- beta-Si3N4, Cd dopant on a Si site, charge 0, spin 1, about Cs symmetry, nucleus: Cd with 4 N at 2.03 to 2.13 Å, part of the defect, 2.1 Å from the atom with the most spin: PBEsol on HSE06 geometries (remark: the isotropic part lacks core polarization) isotropic ¹¹¹Cd hyperfine coupling a 78.1 MHz, axial ¹¹¹Cd hyperfine coupling b (A∥ = a + 2b) -4.31 MHz
- wurtzite GaN in P6_3mc, no. 186, Cd dopant on a Ga site neighboring a Cd dopant on a Ga site, charge +1, spin 3/2, about C1 symmetry, nucleus: Cd with 4 N at 2.12 to 2.23 Å, part of the defect, 2.17 Å from the atom with the most spin: HSE06 (remark: the isotropic part lacks core polarization) isotropic ¹¹¹Cd hyperfine coupling a 262 MHz, axial ¹¹¹Cd hyperfine coupling b (A∥ = a + 2b) 11.4 MHz
- diamond-cubic Ge in Fd-3m, no. 227, Cd at a substitutional site, at the measured lattice, charge 0, spin 1, about C3v symmetry, nucleus: Cd with 4 Ge at 2.51 to 2.57 Å, part of the defect, 2.57 Å from the atom with the most spin: r2SCAN on HSE06 geometries (remark: probably depends on the cell's size; sensitive to the k-mesh; rough, as it's sensitive to the k-mesh; the isotropic part lacks core polarization) isotropic ¹¹¹Cd hyperfine coupling a 79.7 MHz, axial ¹¹¹Cd hyperfine coupling b (A∥ = a + 2b) 21.1 MHz
- w-AlN, Cd dopant on an Al site, charge 0, spin 1/2, about C3v symmetry, nucleus: Cd with 4 N at 2.12 to 2.26 Å, part of the defect, 2.26 Å from the atom with the most spin: DD-PBE0 on HSE06 geometries (remark: the isotropic part lacks core polarization) isotropic ¹¹¹Cd hyperfine coupling a 425 MHz, axial ¹¹¹Cd hyperfine coupling b (A∥ = a + 2b) -57.2 MHz